## cubic Ba2ZrPbO6 [Fm-3m]
DFT (PBEsol) results
arithmetic mean of the Voigt and Reuss shear moduli: 78.86 GPa
E_VRH: 199.6 GPa
ω_max(Γ) of the simulation cell: 746.3 cm⁻¹
Poisson's ratio (Voigt–Reuss–Hill average): 0.266
polycrystalline longitudinal elastic wave velocity vl: 5.787 km s⁻¹
speed of sound (shear waves, polycrystal): 3.270 km s⁻¹

## orthorhombic Ga3AlAsSb3 [Pmm2]
PET-OMat-S (machine-learned potential) results
arithmetic mean of the Voigt and Reuss shear moduli: 30.52 GPa
E_VRH: 75.75 GPa
Poisson's ratio (Voigt–Reuss–Hill average): 0.241
theoretical Vickers hardness (Hv, empirical model): 4.609 GPa
polycrystalline longitudinal elastic wave velocity vl: 4.247 km s⁻¹
speed of sound (shear waves, polycrystal): 2.482 km s⁻¹

## trigonal SrYPt2Zn2 [P-3m1]
DFT (PBEsol) results
arithmetic mean of the Voigt and Reuss shear moduli: 22.54 GPa
E_VRH: 61.48 GPa
elastic stiffness constant C11: 127.5 GPa
elastic stiffness constant C12: 88.77 GPa
elastic stiffness constant C13: 54.55 GPa
elastic stiffness constant C33: 75.96 GPa

## HgY [Pm-3m]
PET-OMAD-S (machine-learned potential) results
arithmetic mean of the Voigt and Reuss shear moduli: 26.66 GPa
E_VRH: 70.63 GPa
elastic stiffness constant C11: 90.44 GPa
elastic stiffness constant C12: 55.45 GPa
elastic stiffness constant C44: 35.36 GPa
Poisson's ratio (Voigt–Reuss–Hill average): 0.325

## cubic LiMoOsAl [F-43m]
PET-OMat-S (machine-learned potential) results
arithmetic mean of the Voigt and Reuss shear moduli: 90.52 GPa
E_VRH: 232.9 GPa
elastic stiffness constant C11: 261.6 GPa
elastic stiffness constant C12: 142.0 GPa
elastic stiffness constant C44: 119.5 GPa
Poisson's ratio (Voigt–Reuss–Hill average): 0.287

## NaGeNO [Pmmn]
DFT (PBEsol) results
arithmetic mean of the Voigt and Reuss shear moduli: 90.11 GPa
E_VRH: 216.6 GPa
Poisson's ratio (Voigt–Reuss–Hill average): 0.202
polycrystalline longitudinal elastic wave velocity vl: 6.902 km s⁻¹
speed of sound (shear waves, polycrystal): 4.218 km s⁻¹

## Sn4SSe2Te [Cmmm]
DFT (PBEsol) results
arithmetic mean of the Voigt and Reuss shear moduli: 29.55 GPa
E_VRH: 75.05 GPa
Poisson's ratio (Voigt–Reuss–Hill average): 0.270
polycrystalline longitudinal elastic wave velocity vl: 3.902 km s⁻¹
speed of sound (shear waves, polycrystal): 2.191 km s⁻¹
Debye temperature ΘD from the average sound velocity: 242.8 K

## hexagonal LaCdSi [P6_3/mmc]
PET-OMat-S (machine-learned potential) results
arithmetic mean of the Voigt and Reuss shear moduli: 35.50 GPa
E_VRH: 89.10 GPa
elastic stiffness constant C11: 120.7 GPa
elastic stiffness constant C12: 31.94 GPa
elastic stiffness constant C13: 49.55 GPa
elastic stiffness constant C33: 62.59 GPa

## trigonal PtZr2S3Se3 [P3m1]
rVV10 results
arithmetic mean of the Voigt and Reuss shear moduli: 25.55 GPa
E_VRH: 63.47 GPa
elastic stiffness constant C11: 129.8 GPa
elastic stiffness constant C12: 32.04 GPa
elastic stiffness constant C13: 15.69 GPa

## orthorhombic In5PSb4 [Imm2]
DFT (PBEsol) results
arithmetic mean of the Voigt and Reuss shear moduli: 22.20 GPa
E_VRH: 57.37 GPa
Poisson's ratio (Voigt–Reuss–Hill average): 0.292
theoretical Vickers hardness (Hv, empirical model): 3.352 GPa
polycrystalline longitudinal elastic wave velocity vl: 3.684 km s⁻¹
speed of sound (shear waves, polycrystal): 1.997 km s⁻¹

## monoclinic Rb2CuAgZn2Se4 [C2/m]
PET-MAD-S 1.6 (machine-learned potential) results
arithmetic mean of the Voigt and Reuss shear moduli: 7.86 GPa
E_VRH: 21.02 GPa
ω_max(Γ) of the simulation cell: 306.1 cm⁻¹
Poisson's ratio (Voigt–Reuss–Hill average): 0.337
polycrystalline longitudinal elastic wave velocity vl: 2.565 km s⁻¹
speed of sound (shear waves, polycrystal): 1.271 km s⁻¹

## cubic CaSrAgGa [F-43m]
PET-OMAD-S (machine-learned potential) results
arithmetic mean of the Voigt and Reuss shear moduli: 15.11 GPa
E_VRH: 39.60 GPa
elastic stiffness constant C11: 44.64 GPa
elastic stiffness constant C12: 29.78 GPa
elastic stiffness constant C44: 24.22 GPa
Poisson's ratio (Voigt–Reuss–Hill average): 0.310